First-principles data

When Mg5Al6O14 [#10] is calculated with hybrid DFT (HSE06), the computed min. direct gap is 6.49 eV. When YMg4Al7C8 [#1] is calculated with r2SCANh, the computed min. direct gap is 2.25 eV and the mass density is 3.27 g/cc. We ran hybrid DFT (HSE06) on silicon diselenide (SiSe2) [#122] and found that its computed min. direct gap is 3.51 eV. When (OF3)(PF6) [#173] is calculated with hybrid DFT (HSE06), the computed min. direct gap is 2.62 eV.